Calculated properties

crystal; system; functional; remark; integrated IR absorption intensity per cell, summed over both in-plane polarisations [km/mol]
α-cristobalite SiO2(101) with 4.9 single silanols per nm²; "band of the Si-O stretch of O bonded to Si and Zr (mixed with the Zr-O stretch of O bonded to Si and Zr; one mode per cell) at the reacting site after the step O-SiMe3* + ZrCl4 → O-ZrCl3* + SiMe3Cl (earlier: SiMe3(NMe2) binds at O-H and loses NMe2 as HNMe2), 1.6 nm² cell"; DFT-PBEsol; "not checked against measurements; the product may have lower forms; rough, from few k-points"; 200